rock-salt barium monotelluride [Fm3̄m] was studied in HSE06, where its calculated lowest direct bandgap equals 2.71 eV.
The (110) surface of Tl₂HgSiSe₄ [I4̄2m] was studied in r2SCAN, where its VBM depth below vacuum equals 4.81 eV.